{"compound": "orthorhombic LaMgNO", "space_group": "Pca2_1", "system": "point defect Bi_Mg, 1 in 8", "method": "HSE06", "substitution energy [eV]": 5.69}
{"compound": "Ni2GaO4", "space_group": "I41/amd", "system": "Fe substituting for Ga, 1 in 4", "method": "HSE06", "remark": "doubtful: it includes the strain energy of another functional's geometry", "substitution energy [eV]": 0.90}
{"compound": "orthorhombic Ag2Cs3Cl3Br2", "space_group": "Fmmm", "system": "point defect I_Cl (next to 6 Cs), 1 in 9", "method": "optB88-vdW", "remark": "doubtful: it includes the strain energy of another functional's geometry", "substitution energy [eV]": 0.51}
{"compound": "Cd4Zn2Se5Te", "space_group": "P3m1", "system": "Sb substituting for Se (site 2 of 5), 1 in 15", "method": "vdW-DF-C09", "remark": "doubtful: it includes the strain energy of another functional's geometry", "substitution energy [eV]": 2.14}